Computed values

r2SCAN run on Ni2Sn3 (P63/mmc) finished: unit-cell parameter a = 4.166 angstrom, c-axis lattice parameter = 12.42 angstrom
optPBE-vdW run on AlF7MgNa2 (Imma), neutral F-site vacancy (next to 1 Al and 1 Mg), 44-atom cell finished: net spin magnetic moment per cell = 1.001 Bohr magnetons, maximum spin magnetic moment on a single atom = 0.089 Bohr magnetons
HSE06 run on HfN2Zn (I-42d), (110)-oriented surface, 8.3 Å film finished: calculated direct gap E_g,dir = 2.328 eV
r2SCAN run on Au2MnZn (Fm-3m), (110)-oriented surface, 8.9 Å film finished: magnetization M = 1.14 μ_B/atom
HSE06 run on ordered W0.5Mo1.5CuAl5 (Cmmm), neutral W-on-Mo antisite defect (next to 12 Al), 32-atom cell finished: density of states within about 0.4 eV of the Fermi energy = 0.078 states/eV per atom
r2SCAN run on Ir3Nb (R-3m) finished: single-crystal elastic constant C33 = 696.6 GPa, single-crystal elastic constant C44 = 205.1 GPa, Poisson's ratio (Voigt–Reuss–Hill average) = 0.228, v_L (polycrystal) = 5.842 km s⁻¹, transverse acoustic velocity v_T in polycrystalline form = 3.469 km s⁻¹, Debye characteristic temperature from elastic data = 465.6 K
optB88-vdW run on LaPdSiZn2 (Imm2), In-on-Si substitution, 20% In finished: density of states within about 0.4 eV of the Fermi energy = 0.529 states/eV per atom
GW (G0W0 from r2SCAN) run on CdGeN2 (Pna21) finished: calculated E_g = 2.16 eV
HSE06 run on Cl2Cs2F4Ti (C2/m), (010)-oriented surface, 13.7 Å film finished: EA = 3.35 eV
MACE-MPA-0+D3(BJ) (machine-learned potential) run on Ga5P2As2Sb (C2) finished: Hill-averaged shear modulus G_H = 39.04 GPa, aggregate Young's modulus Y (VRH) = 99.90 GPa, Poisson's ratio (Voigt–Reuss–Hill average) = 0.279, empirical-model Hv = 5.895 GPa, v_L (polycrystal) = 5.055 km s⁻¹, transverse acoustic velocity v_T in polycrystalline form = 2.797 km s⁻¹
PBEsol run on CaLaPd5P2 (P4/mmm), Hf substituting for Ca, 1 in 4 (remark: doubtful) finished: ΔE_sub = -0.52 eV
PBEsol run on Tl5Cl3Br2 (C2/m) finished: B_0 = 19 GPa
PBEsol+DMFT run on B2 AlNi (Pm-3m) finished: largest local d moment surviving at long times in the paramagnet = 0.040 Bohr magnetons, largest instantaneous d-shell moment m_inst = 0.931 Bohr magnetons
mTASK run on As2BaFeRh (I-4m2), (100)-oriented surface, 6.0 Å film finished: work function Φ = 2.74 eV
AM05 run on Ni2Se3 (R-3c), (10-11)-oriented surface, 10.0 Å film (remark: doubtful: it includes the strain energy of another functional's geometry) finished: surface formation energy = 0.74 J m-2
r2SCAN run on ordered InP0.2As0.2Sb0.6 (Imm2) finished: unit-cell parameter a = 4.485 angstrom, b = 4.485 angstrom, c-axis lattice parameter = 31.64 angstrom, density ρ = 5.454 g/cc, average nearest-neighbor distance = 2.717 angstrom, shortest interatomic contact = 2.630 angstrom
SCAN+rVV10 run on CdHg2STe2 (Imm2), (100)-oriented surface, 8.9 Å film finished: EA = 4.72 eV
r2SCAN run on ordered Hf0.5Ti0.5Mn2 (F-43m), vanadium-on-Ti substitution, 1 in 4 (remark: doubtful) finished: density of states within about 0.4 eV of the Fermi energy = 0.831 states/eV per atom, spin polarization near the Fermi level = 37.64 %, net spin magnetic moment per cell = 19.23 Bohr magnetons, maximum spin magnetic moment on a single atom = 2.179 Bohr magnetons
PBEsol+DMFT run on Ta2Co3Au2 (R-3m), (0001) surface, 6.6 Å film finished: largest local d moment surviving at long times in the paramagnet = 1.042 Bohr magnetons, largest instantaneous d-shell moment m_inst = 1.626 Bohr magnetons, mass enhancement m*/m = 2.357
r2SCAN run on Ag2NbPd9 (P4/mmm), Pt-on-Pd substitution (site 1 of 4), 1 in 18 finished: density of states within about 0.4 eV of the Fermi energy = 0.764 states/eV per atom
HSE03 run on YAgSe2 (P212121), (001) surface, 6.8 Å film finished: calculated direct gap E_g,dir = 3.158 eV
r2SCAN run on Co5Zr (F-43m), neutral Co-site vacancy (16-fold site), 24-atom cell finished: mean radial displacement of the defect's first coordination shell (positive outward) = 0.018 angstrom, maximum atomic displacement in the host lattice = 0.045 angstrom
r2SCAN run on Cu2O5Y2 (C2/m), (100)-oriented surface, 22.9 Å film finished: calculated E_g = 0.00 eV
r2SCAN run on BaNiO3 (P63mc), Zr-on-Ba substitution, 1 in 6 finished: calculated largest gap near E_F = 1.068 eV, calculated energy gap between occupied and unoccupied states = 0.045 eV
HSE06+D3(BJ) run on PdNb2Se2S4 (C2/m) (remark: doubtful: it includes the strain energy of another functional's geometry) finished: enthalpy of mixing ΔH_mix from the C2/m end members PdNb2S6 and PdNb2Se6 = -8.628 meV atom⁻¹
HSE06 run on Y5Co2Cu (Fmmm), neutral Cu vacancy, 32-atom cell finished: density of states within about 0.4 eV of the Fermi energy = 0.783 states/eV per atom
PBEsol run on MgSc5Cu6 (Immm) finished: formation enthalpy = -0.24 eV atom⁻¹
HSE06 run on AsCu3S4 (P-43m), neutral Cl interstitial, 32-atom cell finished: density of states within about 0.4 eV of the Fermi energy = 0.190 states/eV per atom
PBEsol run on NiPt, (001) film, about 8 Å thick, with Co for the outermost Ni finished: density of states within about 0.2 eV of the Fermi energy = 1.554 states/eV per atom, spin polarization near the Fermi level = -63.94 %, maximum spin magnetic moment on a single atom = 2.074 Bohr magnetons
r2SCAN run on ordered Sn0.5Ge0.0625Si0.4375 (P-4), neutral Sn-site vacancy (site 4 of 4), 32-atom cell, from the pure elements finished: formation energy = 1.96 eV
PBEsol run on KNaGe2As2 (P3m1), (11-20) surface, 7.6 Å film finished: EA = 2.70 eV
PBEsol run on Co3FeGa2 (P-3m1), Mn-on-Fe substitution, 16.7% Mn finished: density of states within about 0.4 eV of the Fermi energy = 0.543 states/eV per atom, spin polarization near the Fermi level = 7.38 %, net spin magnetic moment per cell = 30.03 Bohr magnetons, maximum spin magnetic moment on a single atom = 2.865 Bohr magnetons